First-principles data

| Compound | Space group | Case | Functional | Result | lab value |
|---|---|---|---|---|---|
| KPd₃Bi₄ | P3̄m1, trigonal | - | PBEsol | atomic volume 26.5 Å³ per atom | - |
| AlTi₄N₅ | I4/mmm, tetragonal | - | r2SCAN | atomic volume 9.3 Å³ per atom | - |
| Bi2NbO4(AsO4) | I-4 | - | r2SCAN | atomic volume 13.1 Å³ per atom | - |
| K2SnH2S3 | Cm | - | r2SCAN+rVV10 | density 2.69 g/cm3; cohesive energy (E_coh) 3.15 eV atom⁻¹ | - |
| ordered Na₀.₂₅Li₀.₇₅H | Cmmm, orthorhombic | temperature: 600, bands: hse06, doping: 20 | r2SCAN's bands fitted to HSE06's (with spin-orbit coupling) | band gap E_g used in the calculation (HSE06 including spin–orbit interaction, overlap counted as negative) 4.55 eV | - |
| LiAlAs₂O₇ | C2, monoclinic | - | a calculation of effective masses (r2SCAN on HSE06's structure, without spin-orbit coupling) | mean hole effective mass m_h* 3.32 m_e; DOS effective mass of electrons m_de 0.47 m_e; lightest principal electron mass 0.42 m_e; electron effective mass in the heaviest direction 0.54 m_e; CB to CB+1 separation ΔE at the CBM k-point 3.08 eV; m*_DOS,h 5.34 m_e | - |
| BiSeCl | Pnma, orthorhombic | - | r2SCAN, of the electrons alone, at long wavelengths | Δn 0.733; optical refractive index 2.929 | - |
| CdZnBe₂Te₄ | I4̄, tetragonal | - | vdW-DF3-opt2 | calculated VBM–CBM gap 1.93 eV | - |
| LuScRu₂ | Fm3̄m, cubic | - | r2SCAN | atomic volume 17.2 Å³ per atom | - |
| SrCaAuSb | F4̄3m, cubic | - | r2SCAN | total magnetic moment per atom 0.00 μB per atom | - |
| SnSbSF₃ | P1, triclinic | - | HSE06 | calculated minimum direct band gap 3.48 eV | - |
| GaSe | C2/m, monoclinic | - | r2SCAN+rVV10 | minimum optical phonon frequency at q = 0 97 cm⁻¹; highest optical phonon frequency for q → 0 including the nonanalytic term 309 cm⁻¹ | - |
| BaCaRh₂H₆ | P4mm, tetragonal | - | r2SCAN | 300 K resistivity of 8-nm-wide square nanowires calculated with the r²SCAN functional 5.0 μΩ-cm | - |
| NaBr2(ClO2) | C2 | - | evGW0 | calculated VBM–CBM gap 3.84 eV | - |
| Li₃SbS₃ | R3c, rhombohedral | - | r2SCAN+rVV10 | atomic volume 19.5 Å³ per atom | - |
| Hf₂Al₃ | Fdd2, orthorhombic | - | r2SCAN | intraband plasma energy at the r2SCAN level 3.44 eV; 300 K resistivity of 8-nm-wide square nanowires calculated with the r²SCAN functional 36.2 μΩ-cm; ρ_ph(77 K) from Ziman's formula with r2SCAN 5.15 μΩ-cm; phonon-limited TCR at room temperature 0.37 % per K; r2SCAN Drude scattering time τ at room temperature 12.9 fs; ratio of the largest to the smallest principal resistivity calculated with r2SCAN 2.17 | - |
| NbSiSb | P4/nmm | - | r2SCAN | density 7.35 g/cm3; energy relative to the most stable decomposition products -32 meV/atom; DOS(E_F) 0.15 per eV per atom | - |
| Bi₂TeS₂ | R3m, rhombohedral | - | r2SCAN+D4 | atomic volume 29.0 Å³ per atom | - |
| ZnGeSbP | P222₁, orthorhombic | - | r2SCAN+rVV10 | max(⟨m_e*⟩, ⟨m_h*⟩) 0.35 m_e | - |
| BaNb₂O₄ | Pbcm, orthorhombic | gap: HSE06, wavelength: 589, thickness: 500 | r2SCAN | calculated Kane energy parameter of the lowest vertical band-to-band transition 0.52 eV | - |
| ZrHg₃Cd₅ | P31m, trigonal | - | r2SCAN+rVV10 | atomic volume 21.6 Å³ per atom | - |
| YSnSbO₆ | P4₂nm, tetragonal | - | r2SCAN | electron band mass 0.35 m_e | - |
| NbMoTe₂I₂ | Imm2, orthorhombic | - | r2SCAN+rVV10 | atomic volume 28.2 Å³ per atom | - |
| KSr2Cu2 | P-6m2 | - | r2SCAN | atomic volume 38.7 Å³ per atom | - |
| ilmenite-type ZnSnO₃ | R3̄, rhombohedral | - | r2SCAN | density 6.76 g/cm3; cohesive energy (E_coh) 4.37 eV atom⁻¹ | - |
| KAuS₂ | P4/mbm, tetragonal | - | r2SCAN+rVV10 | atomic volume 24.0 Å³ per atom | - |
| Nd₂Ti₂O₇ | I4/mmm, tetragonal | - | r2SCAN | density 5.27 g/cm3 | Nd2Ti2O7 (P21/m): density 5850 kg/m³, or 5.85 g/cm³ |
| BaSrCdSb₂ | Cmc2₁, orthorhombic | - | HSE06 | E_form -1.03 eV atom⁻¹ | - |
| MgMoO4 | P-43m | - | r2SCAN | E_form -2.39 eV atom⁻¹ | MgMoO4 (monoclinic, C2/m): formation enthalpy -1400.4 kJ/mol (298 K) |
| Sc₂(CN₂)₃ | C2/m, monoclinic | - | r2SCAN, of the electrons alone, at long wavelengths | Δn 0.747; optical refractive index 2.099 | - |
| RbLaO₂ | R3̄m, rhombohedral | temperature: 300 | Boltzmann equation in r2SCAN | orientation-averaged phonon thermal conductivity at room temperature from r²SCAN Boltzmann transport calculations 4.43 W m⁻¹ K⁻¹; relative coherence contribution to the lattice thermal conductivity at room temperature (BTE, r2SCAN) 4 % | - |
| TlScS₂ | P6₃/mmc, hexagonal | - | HSE06 | calculated minimum direct band gap 2.64 eV | - |